First-principles data

bixbyite In2O3 (space group Ia-3), technetium-on-indium substitution (Tc_{In}), charge +3, spin 1/2, on the In site with 6 O at a mean 2.19 Å, about C2 symmetry, nucleus: In with 5 O at 2.12 to 2.18 Å, 3.49 Å from the atom with the most spin, mean of 2 alike by HSE06 hybrid DFT -> quadrupole coupling eQVzz/h of ¹¹⁵In 230 MHz, field-gradient asymmetry η 0.42, net spin on the atom (in its Voronoi cell) 0.002 electrons, net s spin on the atom (in its PAW sphere) 0.001 electrons, net p spin on the atom (in its PAW sphere) 0.001 electrons